First-principles data

| formula | case | functional | remark | result |
|---|---|---|---|---|
| freestanding Hf0.5Zr0.5O2 membrane with (101) faces and 8 cation layers, derived from the polar oIII polymorph (Pca2_1) | polar axis c, Hf and Zr in alternate planes, with 1 H2O taken up on each face per 37 Å² cell | LDA on r2SCAN+rVV10 geometries | the same calculation in r2SCAN+rVV10 missed its lab check; includes the effect of the field from its faces' net charge; it may have no barrier to the lower form; only metastable | energy change from the bare film (per H2O taken up, negative if favorable) -2.516 eV |
| T-phase (P42/nmc) HfO2 (110) film with 2 layers of metal ions and vacuum on both sides | indexed on a 3.6 × 3.6 × 5.2 Å cell, with 2 H2O taken up on each face per 26 Å² cell | HSE06 on r2SCAN+rVV10 geometries | the same calculation in r2SCAN+rVV10 missed its lab check; the bare film was held to its symmetry | energy change from the bare film (per H2O taken up, negative if favorable) -2.381 eV |
| freestanding ZrO2 membrane with (001) faces and 6 cation layers, derived from the polar oIII polymorph (Pca2_1) | polar axis c, with 4 H2O taken up on each face and 1 × (H⁺ taken off on the positive face and H⁺ added on the negative face) per 27 Å² cell | HSE06 on r2SCAN+rVV10 geometries | not checked against measurements; rough, as the bare film leaves this phase | energy change from the bare film (per cell, taking up H2O, negative if favorable) -7.264 eV |
| isolated AlN(0001) slab of 4 cation planes built from the P6_3mc wurtzite phase | 2×2 cell, with 1 × (N³⁻ added on the positive face and N³⁻ taken off on the negative face) per 33 Å² cell | LDA on r2SCAN+rVV10 geometries | not checked against measurements; unsure, as the film's gap is nearly or fully closed in r2SCAN+rVV10; rough, as the bare film leaves this phase | energy change from the bare film (per pair of charges put on the faces, negative if favorable) 4.688 eV |